Calculated properties

* the reaction HCHO* → CH2* + O* on Ir(111) precovered with 1.9 (Cp) per nm², 1.61 nm² cell: harmonic transition-state theory on optB88-vdW//rev-vdW-DF2 (remark: the same calculation in rev-vdW-DF2 missed its lab check on clean surfaces' barriers; the layer has a lower arrangement that the search missed) base-10 logarithm of the forward reaction rate constant in s⁻¹ at 200 °C 3.2, base-10 logarithm of the forward reaction rate constant in s⁻¹ at 300 °C 4.9, base-10 logarithm of the forward reaction rate constant in s⁻¹ at 400 °C 6.2
* cleavage of SiH₂I₂* into SiH₂I* + I* on a CoSi₂(111) slab terminated by Si and pre-covered by 0.7 iPr-dad per nm², 1.49 nm² cell, iPr-dad: 1,4-diisopropyl-1,4-diazabutadiene: harmonic transition-state theory on rev-vdW-DF2 (remark: this method missed its lab check on clean surfaces' barriers; DFT didn't follow the whole path) base-10 logarithm of the forward reaction rate constant in s⁻¹ at 200 °C 6.4, base-10 logarithm of the forward reaction rate constant in s⁻¹ at 300 °C 7.4, base-10 logarithm of the forward reaction rate constant in s⁻¹ at 400 °C 8.2, log10(k_rev/s⁻¹) at 300 °C, per site at unit coverages -5.4, log10 of the reactive sticking probability at 300 °C, assuming no blocking by the layer -3.9
* the reaction Al(CH3)2ClI* → Al(CH3)2I* + Cl* on Al/Cu-terminated θ-CuAl2(101): harmonic transition-state theory on optB88-vdW//rev-vdW-DF2 (remark: the same calculation in rev-vdW-DF2 missed its lab check on barriers) base-10 logarithm of the forward reaction rate constant in s⁻¹ at 200 °C 9.2, base-10 logarithm of the forward reaction rate constant in s⁻¹ at 300 °C 9.7, base-10 logarithm of the forward reaction rate constant in s⁻¹ at 400 °C 10.1
* (CH₃)₃CNH₂(ads) → (CH₃)₃CNH(ads) + H(ads) on Mo(110) at a NH precoverage of 10.7 nm⁻², 1.12 nm² cell: harmonic transition-state theory on r²SCAN+rVV10//rev-vdW-DF2 (remark: the same calculation in rev-vdW-DF2 missed its lab check on clean surfaces' barriers; may be too fast, as any rise to the separated fragments isn't counted) base-10 logarithm of the forward reaction rate constant in s⁻¹ at 200 °C 2.1, base-10 logarithm of the forward reaction rate constant in s⁻¹ at 300 °C 4.0, base-10 logarithm of the forward reaction rate constant in s⁻¹ at 400 °C 5.4, log10 of the reactive sticking probability at 300 °C, assuming no blocking by the layer -7.4
* reaction Ru(cod)(CO)3* → Ru(CO)3* + cod* on Ru(0001) precovered with 7.5 CO per nm², 1.59 nm² cell, cod: 1,5-cyclooctadiene: harmonic transition-state theory on rev-vdW-DF2 (remark: this method missed its lab check on clean surfaces' barriers; a ligand is bound by another atom than usual; only an estimate, as no saddle converged; may be too fast, as any rise to the separated fragments isn't counted) base-10 logarithm of the forward reaction rate constant in s⁻¹ at 200 °C -13.8, base-10 logarithm of the forward reaction rate constant in s⁻¹ at 300 °C -9.1, base-10 logarithm of the forward reaction rate constant in s⁻¹ at 400 °C -5.8
* the reaction Al(CH3)2* + RuCl4* → Al(CH3)2Cl* + RuCl3* on Al/Ru-terminated RuAl(110): harmonic transition-state theory on RPBE//rev-vdW-DF2 log10 k_fwd (s⁻¹ per site, unit coverages) at 200 °C 3.5, log10 k_fwd (s⁻¹ per site, unit coverages) at 300 °C 5.1, log10 k_fwd (s⁻¹ per site, unit coverages) at 400 °C 6.2, log10(k_rev/s⁻¹) at 300 °C, per site at unit coverages 8.7
* reaction cyclo[CH₂CH₂CH₂CH₂CH₂CH₂CH₂CH]* → cyclo[CH₂CH₂CH₂CH₂CH₂CH₂CHCH]* + H* on Al/Cu-terminated η2-CuAl(001) (axes b < c < a): harmonic transition-state theory on rev-vdW-DF2 (remark: this method missed its lab check on barriers) base-10 logarithm of the forward reaction rate constant in s⁻¹ at 200 °C 3.2, base-10 logarithm of the forward reaction rate constant in s⁻¹ at 300 °C 4.9, base-10 logarithm of the forward reaction rate constant in s⁻¹ at 400 °C 6.2, log10(k_rev/s⁻¹) at 300 °C, per site at unit coverages 5.4
* H₂* + F* → HF* + H* on Al/Rh-terminated RhAl(110) with a F precoverage of 9.9 per nm², 1.01 nm² cell: harmonic transition-state theory on rev-vdW-DF2 (remark: this method missed its lab check on clean surfaces' barriers; the surface itself rearranges; it may split as it lands; the layer rearranges into a lower form than its reference; the layer has a lower arrangement that the search missed; the barrier may be too high, as the path starts above the reactants' lowest state; the search may have missed a lower arrangement of the layer; may include a further rebuilding of the surface; only an estimate, as no saddle converged) log10 k_fwd (s⁻¹ per site, unit coverages) at 200 °C -0.1, log10 k_fwd (s⁻¹ per site, unit coverages) at 300 °C 2.1, log10 k_fwd (s⁻¹ per site, unit coverages) at 400 °C 3.7
* the reaction Ni(iPr-dad)2* → Ni(iPr-dad)* + iPr-dad* on Ni/Si-terminated NiSi(111) precovered with 1.3 N(CH3)2 per nm², 1.54 nm² cell, iPr-dad: 1,4-diisopropyl-1,4-diazabutadiene: harmonic transition-state theory on RPBE//rev-vdW-DF2 (remark: the barrier may be too high, as the path starts above the reactants' lowest state; DFT didn't follow the whole path; may be too fast, as any rise to the separated fragments isn't counted; the reactant is unbound in this method, so this means little) base-10 logarithm of the forward reaction rate constant in s⁻¹ at 200 °C -5.6, base-10 logarithm of the forward reaction rate constant in s⁻¹ at 300 °C -2.6, base-10 logarithm of the forward reaction rate constant in s⁻¹ at 400 °C -0.5
* elementary step MoI₄(ads) + Si(ads) → MoI₃(ads) + SiI(ads) on Si-terminated Mo₃Si(110) at a precoverage of 17.7 Si nm⁻², 1.35 nm² cell: harmonic transition-state theory on RPBE//rev-vdW-DF2 (remark: the surface itself rearranges; the search may have missed a lower arrangement of the layer; the path may rise further; only an estimate, as no saddle converged) log10 k_fwd (s⁻¹ per site, unit coverages) at 200 °C 4.9, log10 k_fwd (s⁻¹ per site, unit coverages) at 300 °C 6.3, log10 k_fwd (s⁻¹ per site, unit coverages) at 400 °C 7.2, log10(k_rev/s⁻¹) at 300 °C, per site at unit coverages -7.0
* formation of AlF₂* and CH₃CH(CH₂)CH₃* from Al(CH₃CH(CH₂)CH₃)F₂* on the Ni₂Al₃(10-11) surface terminated by aluminum: harmonic transition-state theory on optB88-vdW//rev-vdW-DF2 (remark: the same calculation in rev-vdW-DF2 missed its lab check on barriers) base-10 logarithm of the forward reaction rate constant in s⁻¹ at 200 °C 5.5, base-10 logarithm of the forward reaction rate constant in s⁻¹ at 300 °C 6.7, base-10 logarithm of the forward reaction rate constant in s⁻¹ at 400 °C 7.6, log10(k_rev/s⁻¹) at 300 °C, per site at unit coverages 8.6, common logarithm of the reaction probability per molecule striking the surface from the gas at 300 °C 0.0
* decomposition of adsorbed SiI₃N(CH₃)₂ to adsorbed SiI₂N(CH₃)₂ and adsorbed I on silicon-terminated HfSi(210) (indexed with b < c < a): harmonic transition-state theory on optB88-vdW//rev-vdW-DF2 (remark: the same calculation in rev-vdW-DF2 missed its lab check on barriers; an adsorbate has partly split; it probably has a faster way to split; further bonds break past the saddle) base-10 logarithm of the forward reaction rate constant in s⁻¹ at 200 °C 11.5, base-10 logarithm of the forward reaction rate constant in s⁻¹ at 300 °C 11.7, base-10 logarithm of the forward reaction rate constant in s⁻¹ at 400 °C 11.9
* reaction Ti(CH3)2Cp2* → Ti(cyclo[CCHCHCHCH])(CH3)2(Cp)* + H* on Si-terminated C54-TiSi2(111) precovered with 7.7 CH3 per nm², 1.82 nm² cell: harmonic transition-state theory on optB88-vdW//rev-vdW-DF2 (remark: the same calculation in rev-vdW-DF2 missed its lab check on clean surfaces' barriers; the surface itself rearranges; may be too fast, as any rise to the separated fragments isn't counted) base-10 logarithm of the forward reaction rate constant in s⁻¹ at 200 °C -16.5, base-10 logarithm of the forward reaction rate constant in s⁻¹ at 300 °C -11.5, base-10 logarithm of the forward reaction rate constant in s⁻¹ at 400 °C -7.9, log10 of the reactive sticking probability at 300 °C, assuming no blocking by the layer -22.2
* SiH₃Cl* → SiH₃* + Cl* on Ru/Si-terminated RuSi(110) (CsCl-type) with 13.4 O per nm² already adsorbed, 0.97 nm² cell: harmonic transition-state theory on RPBE//rev-vdW-DF2 (remark: the surface itself rearranges; the layer rearranges into a lower form than its reference; it may split as it lands; the layer has a lower arrangement that the search missed; the barrier may be too high, as the path starts above the reactants' lowest state; counts from the reactant's rearranged layer; the top may be too high, as its layer is in a higher form than the reactant's; may include a further rebuilding of the surface; the reactant is unbound in this method, so this means little) base-10 logarithm of the forward reaction rate constant in s⁻¹ at 200 °C -21.3, base-10 logarithm of the forward reaction rate constant in s⁻¹ at 300 °C -15.6, base-10 logarithm of the forward reaction rate constant in s⁻¹ at 400 °C -11.6
* reaction Mo((CH3)3CN)2(N(CH3)2)2* → Mo((CH3)3CN)2(N(CH3)2)* + N(CH3)2* on Si-terminated tetragonal MoSi2(112) precovered with 3.6 I per nm², 1.65 nm² cell: harmonic transition-state theory on RPBE//rev-vdW-DF2 (remark: no saddle was found on the path; may be too fast, as any rise to the separated fragments isn't counted; the reactant is unbound in this method, so this means little) base-10 logarithm of the forward reaction rate constant in s⁻¹ at 200 °C 1.9, base-10 logarithm of the forward reaction rate constant in s⁻¹ at 300 °C 4.0, base-10 logarithm of the forward reaction rate constant in s⁻¹ at 400 °C 5.5
* surface reaction SiH₃CH₃_ads → SiH₂CH₃_ads + H_ads on Ti₅Si₃(0001), Si/Ti termination: harmonic transition-state theory on rev-vdW-DF2 (remark: this method missed its lab check on barriers; the program warned about an electronic state; it probably has a faster way to split) base-10 logarithm of the forward reaction rate constant in s⁻¹ at 200 °C 9.0, base-10 logarithm of the forward reaction rate constant in s⁻¹ at 300 °C 9.7, base-10 logarithm of the forward reaction rate constant in s⁻¹ at 400 °C 10.3, log10(k_rev/s⁻¹) at 300 °C, per site at unit coverages 0.5, common logarithm of the reaction probability per molecule striking the surface from the gas at 300 °C 0.0
* the reaction CoH(PF3)3* → Co(PF3)3* + H* on Co(0001): harmonic transition-state theory on RPBE//rev-vdW-DF2 base-10 logarithm of the forward reaction rate constant in s⁻¹ at 200 °C 9.7, base-10 logarithm of the forward reaction rate constant in s⁻¹ at 300 °C 10.2, base-10 logarithm of the forward reaction rate constant in s⁻¹ at 400 °C 10.5
* the reaction Al(N(CH3)2)2(MeCp)* → Al(N(CH3)2)(MeCp)* + N(CH3)2* on Al-terminated D023-ZrAl3(110): harmonic transition-state theory on r²SCAN+rVV10//rev-vdW-DF2 (remark: the same calculation in rev-vdW-DF2 missed its lab check on barriers) base-10 logarithm of the forward reaction rate constant in s⁻¹ at 200 °C 7.7, base-10 logarithm of the forward reaction rate constant in s⁻¹ at 300 °C 8.7, base-10 logarithm of the forward reaction rate constant in s⁻¹ at 400 °C 9.4, log10(k_rev/s⁻¹) at 300 °C, per site at unit coverages 1.4, common logarithm of the reaction probability per molecule striking the surface from the gas at 300 °C 0.0
* surface reaction CHC(ads) + O(ads) → C2(ads) + OH(ads) on Rh(100): harmonic transition-state theory on optB88-vdW//rev-vdW-DF2 (remark: the same calculation in rev-vdW-DF2 missed its lab check on barriers) log10 k_fwd (s⁻¹ per site, unit coverages) at 200 °C 0.4, log10 k_fwd (s⁻¹ per site, unit coverages) at 300 °C 2.5, log10 k_fwd (s⁻¹ per site, unit coverages) at 400 °C 4.0, log10(k_rev/s⁻¹) at 300 °C, per site at unit coverages 9.2
* reaction Sc(Me-amd)2* → Sc(Me-amd)* + Me-amd* on Sc/Si-terminated ScSi(010) (axes c < a < b), Me-amd: N,N'-dimethylacetamidinate: harmonic transition-state theory on optB88-vdW//rev-vdW-DF2 (remark: the same calculation in rev-vdW-DF2 missed its lab check on barriers; the saddle has no imaginary mode on a rigid slab; the barrier may be too low, as DFT didn't follow the whole path; the saddle is mainly another motion than the bond's breaking) base-10 logarithm of the forward reaction rate constant in s⁻¹ at 200 °C -14.2, base-10 logarithm of the forward reaction rate constant in s⁻¹ at 300 °C -9.5, base-10 logarithm of the forward reaction rate constant in s⁻¹ at 400 °C -6.2, log10(k_rev/s⁻¹) at 300 °C, per site at unit coverages 1.1
* SiH₃Cl(ads) → SiH₂Cl(ads) + H(ads) on TaSi₂(10-12) (Si termination, Br precoverage 7.9 nm⁻²), 1.53 nm² cell: harmonic transition-state theory on rev-vdW-DF2 (remark: this method missed its lab check on clean surfaces' barriers; the surface itself rearranges; an adsorbed state may be short-lived; the layer has a lower arrangement that the search missed; may include a further rebuilding of the surface) base-10 logarithm of the forward reaction rate constant in s⁻¹ at 200 °C -0.7, base-10 logarithm of the forward reaction rate constant in s⁻¹ at 300 °C 1.2, base-10 logarithm of the forward reaction rate constant in s⁻¹ at 400 °C 2.6
* the reaction Si3H8* + Cl* → SiH3SiH2SiH2* + HCl* on Si-terminated PtSi(011) (axes b < a < c) precovered with 6.3 Cl per nm², 1.58 nm² cell: harmonic transition-state theory on RPBE//rev-vdW-DF2 (remark: the layer rearranges into a higher form than its reference, and a lower one may exist) log10 k_fwd (s⁻¹ per site, unit coverages) at 200 °C -16.2, log10 k_fwd (s⁻¹ per site, unit coverages) at 300 °C -11.4, log10 k_fwd (s⁻¹ per site, unit coverages) at 400 °C -8.0
* elementary step CH₂OH* + * → CHOH* + H* on NiAl(100) with Al termination: harmonic transition-state theory on r²SCAN+rVV10//rev-vdW-DF2 (remark: the same calculation in rev-vdW-DF2 missed its lab check on barriers) base-10 logarithm of the forward reaction rate constant in s⁻¹ at 200 °C -3.0, base-10 logarithm of the forward reaction rate constant in s⁻¹ at 300 °C -0.1, base-10 logarithm of the forward reaction rate constant in s⁻¹ at 400 °C 1.9, log10(k_rev/s⁻¹) at 300 °C, per site at unit coverages 1.8
* Cl loss from adsorbed SiHCl₃ to give SiHCl₂* and Cl* on the Co/Si termination of CoSi(100) after preadsorption of 3.4 CH₂CHCH₂/nm², 1.17 nm² cell: harmonic transition-state theory on rev-vdW-DF2 (remark: this method missed its lab check on clean surfaces' barriers; the layer rearranges into a higher form than its reference, and a lower one may exist; the barrier may be too high, as the path starts above the reactants' lowest state; the barrier may be too low, as DFT didn't follow the whole path) base-10 logarithm of the forward reaction rate constant in s⁻¹ at 200 °C 4.7, base-10 logarithm of the forward reaction rate constant in s⁻¹ at 300 °C 6.1, base-10 logarithm of the forward reaction rate constant in s⁻¹ at 400 °C 7.0, log10(k_rev/s⁻¹) at 300 °C, per site at unit coverages 2.9